DFT results

[r2SCAN-D4//ωB97X-D3(BJ)] the gas-phase dissociative ionization e⁻ + InCl2(SMe) → InCl2⁺ + SMe + 2 e⁻ (remark: not checked against measurements): thermochemical threshold at 0 K = 10.89 eV
[DFT-LDA] TiO2 (anatase, 8 f.u.) with Er on 1 of the Ti sites and F on 1 of the O sites, most stable of the configurations tested, unstressed (remark: the same calculation in r2SCAN+rVV10 missed its lab check; these methods wrongly put other TiO2 phases below rutile): energy relative to rutile = -49.7 meV per formula unit
[LAK on r2SCAN geometries] amorphous In-Ga mixed oxide with a molar In-to-Ga ratio of 1:1, In atom (bonded to 6 O at 2.07 to 2.45 Å), melt-quench model no. 2, without defects (remark: such values missed their lab check, which had only other elements; a learned potential made the glass): quadrupole coupling constant C_Q of ¹¹⁵In = -231 MHz
[harmonic transition-state theory on rev-vdW-DF2] HF(ads) → F(ads) + H(ads) on Ru(0001) with 9.8 F atoms per nm² preadsorbed, slab area 1.02 × 10⁻¹⁴ cm² per cell (remark: this method missed its lab check on clean surfaces' barriers; an adsorbed state may be short-lived; the barrier may be too high, as the path starts above the reactants' lowest state; the layer rearranges into a higher form than its reference, and a lower one may exist): log10(k_1/s⁻¹), forward step, T = 200 °C = -2.7, log10(k_1/s⁻¹), forward step, T = 300 °C = 0.2, log10(k_1/s⁻¹), forward step, T = 400 °C = 2.2
[LDA on r2SCAN+rVV10 geometries] unsupported 6-cation-layer (001) slab cleaved from ferroelectric o-HfO2 (Pca21), polar axis [001], 1 H2O added to each side of the 26 Å² surface cell, positive and negative refer to the as-cut polarization (remark: not checked against measurements; the film left that phase as it relaxed, and what it became depends on the search; sensitive to the arrangement of H): vacuum level (VL) offset of the +P face with respect to the −P face = 0.00 eV
[a collision-limit estimate on ωB97M-V//PBE0-D3(BJ)] gas-phase reaction TiCp2Br2 → TiCp2Br + Br (remark: not checked against measurements; unsure, as CCSD(T) disagrees): log10 of an upper bound on the high-pressure rate constant in s⁻¹ at 200 °C = -6.2, log10 of an upper bound on the high-pressure rate constant in s⁻¹ at 300 °C = -2.1, log10 of an upper bound on the high-pressure rate constant in s⁻¹ at 400 °C = 0.8
[r2SCAN on HSE06 geometries] α-quartz SiO2, oxygen divacancy (Vac_{O}–Vac_{O}), charge -1, spin 1/2, about C2 symmetry, nucleus: O with 2 Si at 1.59 to 1.68 Å, 1.68 Å from the atom with the most spin, mean of 2 alike (remark: in a test radical the isotropic part was over 25% off the all-electron value): isotropic hyperfine parameter a for ¹⁷O = 3.46 MHz, anisotropic part b of the ¹⁷O hyperfine interaction (A∥ = a_iso + 2b) = -0.91 MHz
[RPBE//r2SCAN+rVV10] H-terminated Si(110) except at the reaction site, reaction SiH3CH3(g) → SiH3* + CH3* (dissociative adsorption) at two bonded surface atoms (bare Si and bare Si), slab model with a 1.25 nm² lateral cell (remark: not checked against measurements): pre-reaction adsorption energy, negative when bound = 0.11 eV, reaction energy with the separated reactants as the zero of energy, to the product = -1.43 eV
[RPBE//r2SCAN+rVV10] rearranged OH-terminated amorphous InGaZnO4 with 6.9 OH/nm² replaced by Br, reaction OH(surface) + HBr(g) → Br(surface) + H2O(g), periodic surface cell, 1.16 nm² in area (remark: not checked against measurements; a rebuilt layer, which a real surface needn't reach; one patch of a glass that a learned potential made): mean energy of reaction for building up this coverage from zero = -0.40 eV, coverage-averaged reaction energy, 5.2 nm⁻² → this coverage = 0.01 eV
[ωB97M-V//ωB97X-D3(BJ)] the gas-phase dissociative ionization e⁻ + TaF5(thf) → TaF4(thf)⁺ + F + 2 e⁻, thf: tetrahydrofuran (remark: not checked against measurements): thermochemical threshold at 0 K = 12.36 eV
[ωB97M-V//ωB97X-D3(BJ)] the gas-phase dissociation SnH2⁺ (in loosely held pieces) → SnH⁺ + H (remark: not checked against measurements): reaction energy for dissociation at 0 K = 2.14 eV
[B2GP-PLYP-D3(BJ)//ωB97X-D3(BJ)] the gas-phase dissociative electron attachment e⁻ + InCl2(NEt2) → InCl2 + NEt2⁻ (remark: not checked against measurements): thermochemical threshold at 0 K = 1.77 eV
[ωB97X-D3(BJ)] gaseous GaFCl⁺, singlet, cation of: chlorofluorogallium: E_ZPE = 0.103 eV
[DFT (PBEsol)] sapphire (Al2O3), Sn-for-Al substitution (Sn_{Al}), net charge +1 e: d_Sn–O (3 nearest O) = 1.97 Å, harmonic tin–oxygen stretch constant for the 3 closest oxygen atoms = 14.8 eV/Å², interatomic distance r between Sn and its 4th–6th closest O atoms = 2.09 Å, k_stretch(Sn–O) for the 4th–6th nearest O = 7.1 eV/Å²
[r2SCAN meta-GGA] wz-AlN:Zn,Si with 4.17% Zn and 4.17% Si as percentages of all cation sites, relaxed lattice parameters and positions (zero stress), one Al44Zn2Si2N48 SQS, no configurational averaging (remark: the same calculation in r2SCAN+rVV10 missed its lab check): electromechanical coupling coefficient k_t² = 5.8 %
[r2SCAN+rVV10] a shorted capacitor of polar (Pca21) Hf0.5Zr0.5O2 (111) between Rh(111) electrodes, 8 cation planes thick, ordered alloy, fcc Rh strained to fit the film, abrupt single-domain model, polarization counted from cubic fluorite (remark: the same calculation in HSE06 missed its lab check): φ_Bn at the interface where P points from the electrode into the film = 2.07 eV, Φ_n (P pointing toward the interface) = 2.18 eV, hole Schottky barrier height with polarization pointing away from the interface = 2.53 eV, hole barrier height for polarization directed toward the interface = 2.41 eV
[r2SCAN meta-GGA] wurtzite AlN with Gd on 33.3% of the cation sites, (0001) film at +3% biaxial strain, one quasi-random Al32Gd16N48 cell (remark: the same calculation in r2SCAN+rVV10 missed its lab check): high-frequency dielectric constant perpendicular to the c axis = 5.42, ε_∞,∥ = 5.47
[B3LYP-D4/C-PCM] first intermediate in Si–O bond rupture by aqueous OH⁻ attack on a SiF3–OSi(OH)2F cluster representing SiO2, 3 further explicit waters, etchant at 1 mol/L, associative path; at this point: adduct: Si(central)–O(leaving) bond length = 1.624 Å
[rev-vdW-DF2 with HSE06 band edges] 4H-SiC, interstitial Al (Al_{i}), using elemental reference phases for the atomic chemical potentials (remark: a lower state may be missing; an unsure finite-size correction; not checked against measurements): formation energy ΔE_f with the Fermi level at the center of the bandgap = 6.19 eV, preferred defect charge q with the electron chemical potential at mid-gap = 3 e
[r2SCAN meta-GGA] MoSi2 (space group I4/mmm), (100) surface, C11b structure, 16.0 Å slab, with a stepped cut in a cell of 3.20 × 15.63 Å, for the Mo atom 1.52 Å below the outermost atom: net Bader charge = 0.18 e, shortest Mo-Si interatomic distance = 2.549 Å
[HSE06-D3(BJ)//r2SCAN+rVV10] hydroxylated monoclinic ZrO2(-111), with 4.5 bridging OH per nm², tetrakis(dimethylamido)hafnium adsorbed on a full inhibitor layer of butanethiol (bound by BuSH + OH* → C4H9S* + H2O; 3.0 per nm²), 1.33 nm² cell (remark: not checked against measurements): molecular ΔE_ads (negative for binding) = -1.11 eV
[ωB97X-D3(BJ)] gaseous La(SMe)3⁺, doublet, cation of: tris(methanethiolato)lanthanum: E_ZPE = 3.187 eV
[TASK] stack of SiO2 on the polar faces of 4H-SiC (model 4), interface 1, the Si face, (0001), of 4H-SiC against SiO2 (remark: one small model of the interface; the same calculation in HSE06 missed its lab check): valence band offset (VBM of 4H-SiC less that of amorphous SiO2) = 2.31 eV, conduction band offset (CBM of amorphous SiO2 less that of 4H-SiC) = 3.23 eV
[scalar-relativistic r2SCAN] an isolated pair of neutral Ar and Zr atoms, lowest electronic state found, head-on collision, by centre-of-mass energy (remark: not checked against measurements): closest-approach distance at 300 eV = 0.808 Å, closest-approach distance at 1000 eV = 0.550 Å, closest-approach distance at 3000 eV = 0.3761 Å